r2SCAN predicts that ZrPd14Sn (P4/mmm) has an electronic density of states near the Fermi level (within about 0.4 eV) of 0.919 states/eV per atom.

PBEsol predicts that the (0 0 1) surface plane of aluminum orthoniobate (AlNbO₄) (#13) (4.9 Å thin film) has an EA of 4.3 eV.